Calculated properties

Compound; Symmetry; System; Theory; Remark; Specific surface energy [J/m^2]
K5Sr2As3(100) slab; I4/mmm; thickness t = 10.8 Å; PBE+D3(BJ); -; 0.6
ordered Hf0.5Ti0.5N(110) slab; P4/mmm; thickness t = 8.7 Å; PBE; doubtful: it includes the strain energy of another functional's geometry; 1.4